Calculated properties

- CdI2-type GeI2 (P-3m1), sheet, 2 layers: PBE0@PBE VBM depth below vacuum 6.56 eV
- LiSi2N3 (Cmc21), (110) surface, 9.2 Å film: revTPSS VBM depth below vacuum 5.42 eV
- ordered Hf₀.₅Zr₀.₅SnS₄ (Pm), atomically thin sheet, 1 ML: r²SCAN+D3(BJ) VBM depth below vacuum 6.93 eV
- WSSe (Cm), atomically thin sheet, 1 ML: PBE+D3(BJ) (remark: doubtful) VBM depth below vacuum 5.46 eV
- (001)-oriented rock-salt RbBr surface (Fm-3m), 13.6 Å thick: LDA VBM depth below vacuum 5.75 eV
- Na3Ag2Cl5 (Immm), (010) surface, 5.5 Å film: PBE VBM depth below vacuum 5.33 eV
- (100)-oriented Pb₃CdTe₄ surface (C2/m), 7.3 Å thick: r2SCAN VBM depth below vacuum 4.30 eV
- (11-20)-oriented LiAlS₂ surface (R3m), 9.5 Å thick: PBE VBM depth below vacuum 5.94 eV
- cubic K2SiF6 (Fm-3m), (110) surface, 11.4 Å film: PBEsol VBM depth below vacuum 8.32 eV
- (110)-oriented ordered PbSn₂Se₁.₅Te₁.₅ surface (P2/m), 3.8 Å thick: PBE VBM depth below vacuum 4.38 eV
- (11-20)-oriented InGaZnO₄ surface (R3m), 6.7 Å thick: PBE VBM depth below vacuum 6.33 eV
- (010)-oriented beta-Ga₂Se₃ surface (Cc), 11.7 Å thick: PBE VBM depth below vacuum 5.28 eV
- (001)-oriented CaC₂ surface (I4/mmm), 9.5 Å thick: HSE06 VBM depth below vacuum 7.01 eV
- Hf₂TiS₆ (C2/m), atomically thin sheet, 2 ML: rev-vdW-DF2 VBM depth below vacuum 6.32 eV
- (110)-oriented BN surface (F-43m), 8.9 Å thick: LAK VBM depth below vacuum 6.93 eV
- Mg2Zn4S3Te3 (Cm), (010) surface, 6.2 Å film: HSE06@PBE VBM depth below vacuum 6.35 eV
- ordered SnS₀.₅Se₀.₅ (Pmc2₁), atomically thin sheet, 4 ML: r2SCAN (remark: doubtful) VBM depth below vacuum 4.62 eV
- In5GaSe6 (Cm), sheet, 2 layers: r²SCAN+D3(BJ) (remark: doubtful) VBM depth below vacuum 5.79 eV
- GaSe, sheet: PBE VBM depth below vacuum 5.80 eV
- (110)-oriented Cd₂V₂O₇ surface (C2/m), 5.4 Å thick: PBEsol VBM depth below vacuum 7.33 eV
- Cs2O (R-3m), (11-20) surface, 8.5 Å film: PBE VBM depth below vacuum 2.04 eV
- (11-20)-oriented NbGaC₂ surface (P-3m1), 3.5 Å thick: PBE VBM depth below vacuum 4.62 eV
- ordered In₀.₅Ga₀.₅Se, neutral vacant selenium site (Vac_Se) (next to 1 Ga and 2 In) in a sheet, 48-site supercell: PBEsol (remark: doubtful) VBM depth below vacuum 5.28 eV
- (010)-oriented TiPdSi₂ surface (Pmc2₁), 4.8 Å thick: PBEsol VBM depth below vacuum 4.75 eV